Simulation summary

r²SCAN gives interstitial H in amorphous In-Ga-Sn-Zn oxide (In:Ga:Sn:Zn = 2:1:1:2) (charge -1, with H bonded to In at 1.75 Å, and 2.54 Å from the nearest O) (remark: a learned potential made the glass; this method's wavenumbers just missed their lab check) a highest-frequency H vibrational mode (harmonic) of 1672 cm-1.